First-principles data

r2SCAN+rVV10 predicts that TiMn2Se6 in P-3m1, #164 (P = 3 GPa) has a volumetric change of -6.985 %.

DFT-HSE06 gives rhombohedral BFO (-1% biaxial strain parallel to (11-20)) a magnetic moment of 0.00 Bohr magnetons per atom. Measurements on BiFeO3 (perovskite) find a saturation moment per atom of 0.01 μB (in a saturating field, 5 K, weak ferromagnetism of canted antiferromagnet, epitaxial film, SQUID magnetometry).